Simulation summary

crystal, symmetry, system, theory, remark, result
tetragonal Ru₃Mn, #123, fixed MnFe₃ cell, PBEsol, -, "near-Fermi-level density of states (DOS, window half-width ≈ 0.2 eV) 1.169 states/eV per atom; mean magnitude of the group velocity on the Fermi surface 3.411 10⁵ m/s; spin polarisation in the vicinity of the Fermi level 17.14 %; highest spin moment of any atom 1.836 μ_B; Drude plasma energy ħω_p averaged over directions 7.860 eV; in-plane Drude plasma frequency 8.114 eV"
tetragonal SnSi₂, #139, -, PBEsol, -, "near-Fermi-level density of states (DOS, window half-width ≈ 0.2 eV) 0.468 states/eV per atom; mean magnitude of the group velocity on the Fermi surface 11.92 10⁵ m/s"
monoclinic ordered Na₀.₅Li₀.₅Sn₂As₂, #10, (001) in-plane biaxial strain of +1.6%, SCAN, -, "near-Fermi-level density of states (DOS, window half-width ≈ 0.2 eV) 0.311 states/eV per atom"
cubic Zn₃As₂, #224, -, LAK, doubtful, "near-Fermi-level density of states (DOS, window half-width ≈ 0.2 eV) 0.100 states/eV per atom"
hexagonal MoN, #194, -, revPBE, -, "near-Fermi-level density of states (DOS, window half-width ≈ 0.2 eV) 0.380 states/eV per atom"
rhombohedral WHfCSi, #160, -, PBE, -, "near-Fermi-level density of states (DOS, window half-width ≈ 0.2 eV) 0.391 states/eV per atom; mean magnitude of the group velocity on the Fermi surface 3.895 10⁵ m/s"
tetragonal Ga₅PtW₂, #123, fixed W₂PtAl₅ cell, PBEsol, -, "near-Fermi-level density of states (DOS, window half-width ≈ 0.2 eV) 0.613 states/eV per atom"
monoclinic Ni₂CoIrSi₄, #6, +3% biaxial (001) strain at constant perpendicular cell length, PBEsol, -, "near-Fermi-level density of states (DOS, window half-width ≈ 0.2 eV) 0.388 states/eV per atom; strain energy per atom 29.67 meV per atom; average of the two in-plane principal stresses (tension taken as positive) 11.99 GPa"